{"formula": "Co at the Σ7 (321)[-111] symmetric tilt grain boundary in bcc W", "case": "replacing tungsten 2.1 Å from the grain-boundary plane, one solute atom for every 0.94 nm²", "xc": "r2SCAN meta-GGA", "remark": "this method missed its lab check", "segregation energy from a substitutional site in bulk W (negative if bound) [eV]": -0.41}